{"compound": "hexagonal Au2Nb", "space_group": "P6/mmm", "method": "DFT (LDA)", "density of states within about 0.4 eV of the Fermi level [states/eV per atom]": 0.382}
{"compound": "orthorhombic Fe5Ge3RuTi3", "space_group": "Imm2", "method": "DFT-PBEsol", "remark": "doubtful: the gap is so narrow that the bands may be crossed or inverted", "calculated band gap [eV]": 0.04}
{"compound": "triclinic BiO3Zn", "space_group": "P-1", "system": "neutral vacancy on the Zn sublattice (VZn) (site 3 of 4), 40-atom simulation cell", "method": "DSH+SOC", "calculated widest gap near the Fermi level [eV]": 1.464, "calculated gap between filled and empty levels [eV]": 0.000}
{"compound": "orthorhombic Ca3N3Nb", "space_group": "Cmcm", "system": "neutral vacancy on the Ca sublattice (VCa) (4-fold site), 28-atom simulation cell, with respect to the elemental phases", "method": "DFT (r2SCAN)", "formation energy [eV]": 4.30}
{"compound": "tetragonal FeHf4Si", "space_group": "P4/mcc", "system": "(101) surface, 6.1 Å thick layer", "method": "GAM", "work function [eV]": 3.61}
{"compound": "Y4Ni2Si3Ge", "space_group": "Cm", "method": "hybrid DFT (HSE06)", "remark": "doubtful: it includes the strain energy of another functional's geometry", "formation energy [eV/atom]": -0.90}
{"compound": "monoclinic LaMg9Sc2", "space_group": "C2/m", "system": "Zr atom occupying a Sc lattice site (ZrSc), 1-in-6 replacement", "method": "r²SCAN+D3(BJ)", "density of states within about 0.4 eV of the Fermi level [states/eV per atom]": 0.836}
{"compound": "trigonal Ba2F6Mg", "space_group": "P-3m1", "system": "(10-10) surface, 9.9 Å thick layer", "method": "DFT-PBEsol", "surface energy [J/m2]": 0.62}
{"compound": "cubic La6NiSn2", "space_group": "Fm-3m", "system": "(111) surface, 11.7 Å thick layer", "method": "hybrid DFT (HSE06)", "density of states within about 0.2 eV of the Fermi level [states/eV per atom]": 1.047}
{"compound": "cubic AgMgPdY", "space_group": "F-43m", "system": "(110) surface, 21.6 Å thick layer", "method": "DFT-PBEsol", "work function [eV]": 3.41}
{"compound": "monoclinic C3Co8N", "space_group": "C2/m", "method": "DFT (r2SCAN)", "mean distance from N to its 6 nearest neighbours [Å]": 1.874, "mean distance from C to its 6 nearest neighbours [Å]": 1.885}
{"compound": "rhombohedral BaPdZn2", "space_group": "R3m", "method": "DFT (r2SCAN)", "density of states within about 0.4 eV of the Fermi level [states/eV per atom]": 0.511}
{"compound": "tetragonal Au4CeZn2", "space_group": "I4/mmm", "method": "MS-PBEl", "remark": "doubtful: the cell isn't fully relaxed", "calculated band gap [eV]": 0.00}
{"compound": "hexagonal AuLuSi", "space_group": "P-6m2", "system": "(11-20) surface, 6.4 Å thick layer", "method": "DFT (r2SCAN)", "mean distance to the nearest neighbour [Å]": 2.663, "distance between the film's outermost nuclei [Å]": 4.610, "shortest distance between two atoms [Å]": 2.524}
{"compound": "orthorhombic Al6CuPt", "space_group": "Pmmm", "system": "Si atom occupying an Al lattice site (SiAl) (site 1 of 3), 1-in-24 replacement", "method": "DFT (r2SCAN)", "density of states within about 0.4 eV of the Fermi level [states/eV per atom]": 0.319}
{"compound": "orthorhombic Ag2GeMgS4", "space_group": "Pmn21", "method": "DFT (r2SCAN)", "lattice constant a [Å]": 7.688, "lattice constant b [Å]": 7.072, "lattice constant c [Å]": 6.580}